HSE06 gives Ca on La's site in rhombohedral LaAlO3 (space group R-3c) (in its lowest form at each charge) (remark: rough, as the host's stress is far from linear; not checked against measurements) a defect relaxation volume in charge state -1 at E_F = E_VBM of -1.9 Å3, a relaxation volume ΔV_rel of the -1 charge state, Fermi energy at the conduction band edge of -0.4 Å3, a slope of defect formation energy vs. (001) biaxial tensile strain, charge state -1, Fermi level at VBM of 43 meV/% and a first derivative of the defect formation energy with respect to tensile strain, [100] uniaxial stress, q = -1, Fermi level pinned at the top of the valence band of 10 meV/%.
DD-r2SCAN predicts that Cl on C's site next to Ga on Si's site in 4H-SiC (space group P63mc) (in its lowest form at each charge) (remark: not checked against measurements) has a defect relaxation volume in charge state +1 at E_F = E_VBM of 14.6 Å3, a relaxation volume ΔV_rel of the +1 charge state, Fermi energy at the conduction band edge of 15.0 Å3, a slope of defect formation energy vs. (001) biaxial tensile strain, charge state +1, Fermi level at VBM of -470 meV/%, a strain sensitivity of the defect formation energy under [100] uniaxial tensile stress, signed minimum over orientations (q = +1, Fermi level at VBM) of -195 meV/% and a maximum strain derivative of the defect formation energy over orientations, uniaxial tension along [100], charge state +1, Fermi level at the VBM of -172 meV/%.
r2SCAN gives V_Al-Cᵢ in tetragonal Al₃Ti (space group #139) (D0_22 phase, vacant Al 4d site) a relaxation volume V_rel calculated with a supercell of 256 lattice sites of 4.7 Å3, a minimum interatomic distance between the defect atom and Al of 1.96 Å, a C–vacancy-centre distance of 2.29 Å and a net atomic charge of the C defect atom from Bader analysis of -2.76 e.
HSE06 gives Al on Ga's site next to interstitial N in wurtzite GaN (space group P63mc) (in its lowest form at each charge) (remark: not checked against measurements) a defect relaxation volume in charge state +1 at E_F = E_VBM of 10.9 Å3, a relaxation volume ΔV_rel of the +1 charge state, Fermi energy at the conduction band edge of 17.0 Å3, a slope of defect formation energy vs. (001) biaxial tensile strain, charge state +1, Fermi level at VBM of -236 meV/%, a strain sensitivity of the defect formation energy under [100] uniaxial tensile stress, signed minimum over orientations (q = +1, Fermi level at VBM) of -101 meV/% and a maximum strain derivative of the defect formation energy over orientations, uniaxial tension along [100], charge state +1, Fermi level at the VBM of -39 meV/%.
HSE06 gives Sb on Y's site in cubic Y2O3 (space group Ia-3) (in its lowest form at each charge) (remark: not checked against measurements) a defect relaxation volume in charge state +2 at E_F = E_VBM of -8.9 Å3, a relaxation volume ΔV_rel of the +2 charge state, Fermi energy at the conduction band edge of 0.4 Å3, a slope of defect formation energy vs. (001) biaxial tensile strain, charge state +2, Fermi level at VBM of 84 meV/%, a strain sensitivity of the defect formation energy under [110] uniaxial tensile stress, signed minimum over orientations (q = +2, Fermi level at VBM) of 21 meV/% and a maximum strain derivative of the defect formation energy over orientations, uniaxial tension along [110], charge state +2, Fermi level at the VBM of 47 meV/%.
DD-r2SCAN gives Sn_In-N_O in bixbyite In₂O₃ (global-minimum configuration found for each charge state) (remark: the pair may not be bound; not checked against measurements) a defect relaxation volume in charge state +2 at E_F = E_VBM of 1.3 Å3, a relaxation volume ΔV_rel of the +2 charge state, Fermi energy at the conduction band edge of 12.7 Å3, a (dE_f/dε_∥)_min over orientations, (001) biaxial strain, tension positive, q = +2, E_F = E_VBM of -107 meV/%, a largest (most positive) strain derivative of the formation energy among defect orientations, (001) biaxial tension, charge state +2, Fermi level at the valence band maximum of 116 meV/%, a strain sensitivity of the defect formation energy under [110] uniaxial tensile stress, signed minimum over orientations (q = +2, Fermi level at VBM) of -58 meV/% and a maximum strain derivative of the defect formation energy over orientations, uniaxial tension along [110], charge state +2, Fermi level at the VBM of 83 meV/%.
r2SCAN gives the point defect Hᵢ in cubic NiSi₂ (space group #225) (most favorable position, H surrounded by 8 Si and 6 Ni atoms) (remark: rough, from a coarse k-mesh) a trace of the relaxation volume tensor of -0.3 Å3.
DD-r2SCAN predicts that Si_Ga-O_As in cubic AsGa (global-minimum configuration found for each charge state) has a relaxation volume in charge state 0 of -21.4 Å3, a minimum dE_f/dε over defect orientations for biaxial tensile strain in the (001) plane, charge state 0 of 26 meV/%, a biaxial strain coefficient of the defect formation energy ((001) plane, tensile positive), highest value over all orientations, charge state 0 of 293 meV/%, a strain sensitivity of the defect formation energy under [110] uniaxial tensile stress, signed minimum over orientations (q = 0) of -5 meV/% and a dE_f/dε for uniaxial stress ∥ [110] (ε > 0 in tension, q = 0, max. over orientations) of 162 meV/%.